Calculated properties

When a tungsten-on-zinc substitution in Zn2SnO4 in #91 (4a site, CN = 6 (O), d_avg = 2.13 Å) is calculated with HSE06 (remark: a lower state may be missing; spin-orbit coupling matters here, and is left out; less sure for a partly filled d or f shell; the host's gap may be too narrow), the ε(4+/3+) − Ev is 1.36 eV, the Ec − ε(4+/3+) is 1.95 eV, the ε(3+/2+) − Ev is 2.27 eV and the Ec − ε(3+/2+) is 1.04 eV. We ran r2SCAN on the V_Ru–I complex in RuSi in #221 (remark: not checked against measurements; the small cell strains the interstitial, raising its energy) and found that its base-10 logarithm of the number of vacancies per host atom needed to bind half of the iodine atoms at 100 °C is -64.9, its base-10 logarithm of the number of vacancies per host atom needed to bind half of the iodine atoms at 400 °C is -35.6 and its base-10 logarithm of the number of vacancies per host atom needed to bind half of the iodine atoms at 800 °C is -22.1. When a C atom (bonded to 2 H, C and Al, and to Ti of the surface) of intact adsorbed AlEt3 on bare anatase TiO2(101) (coverage 0.86 per nm²) is calculated with r²SCAN on r²SCAN+rVV10 geometries (remark: at best metastable, as a reacted form is lower), the Bader charge on C in the ground state is -0.66 e, the net Bader charge of the core-ionized carbon atom, core-hole charge included is -1.33 e and the ΔN_Bader of the adsorbate (core-hole state minus ground state, overestimates charge transfer) is 0.24. We ran r²SCAN+rVV10 on rescaled rev-vdW-DF2 geometries on Rh-doped Ru(0001) (one substitutional dopant, site 2.1 Å below the surface) (remark: the same calculation in rev-vdW-DF2 missed its lab check on pure metals) and found that its substitution energy of Rh for Ru relative to bulk Rh and bulk Ru is 0.17 eV and its impurity segregation energy, E(this site) − E(same site type 4.2 Å deep) is 0.22 eV. When the complex formed by a nitrogen-on-oxygen substitution and a hafnium-on-aluminum substitution in theta-Al2O3 in #12 (charge -1, spin 1/2, on the Al site with 6 O at a mean 1.93 Å and the O site with 4 Al at a mean 1.93 Å, about Cs symmetry, nucleus: Al with 6 O at 1.80 to 1.97 Å, 3.06 Å from the atom with the most spin, mean of 2 alike) is calculated with PBEsol on HSE06 geometries (remark: the isotropic part lacks core polarization), the isotropic component of the aluminum-27 hyperfine interaction is 77.3 MHz and the b(²⁷Al) = (A∥ − A_iso)/2 is 1.55 MHz. We ran DD-RSH-CAM on a potassium-on-hafnium substitution in 1T-HfS2 in #164 (remark: a lower state may be missing) and found that its lower end of the stable charge-state range is -3 e. We ran PBEsol ΔSCF on r²SCAN+rVV10 geometries on an N atom (bonded to 2 C and Hf, and to Ga of the surface) of intact adsorbed HfCp(NMe2)3 on bare GaAs(110) (coverage 0.74 per nm²) (remark: not checked against measurements) and found that its core-level N 1s binding-energy shift relative to N bonded to 2 C and Hf in gaseous HfCp(NMe2)3, a mean over 3 such atoms is 0.52 eV. We ran HSE06-D3//r²SCAN+rVV10 on CoCp(CO)2 adsorbed on Ge(100)-(2×1), with one OH and one H on each dimer, and every OH on the same side of the row (coverage 0.78 per nm², reacted: CoC7H6O3 (with OH from the surface, on Ge)) (remark: not checked against measurements; other products may be lower) and found that its ΔE_ads, reactive, from the gas phase (exothermic < 0) is -1.04 eV.